Calculated properties

At the r2SCAN meta-GGA level, the (100) surface of SrRuSi2 [P21/m] (9.0 Å film) shows a specific surface energy of 1.07 J/m2.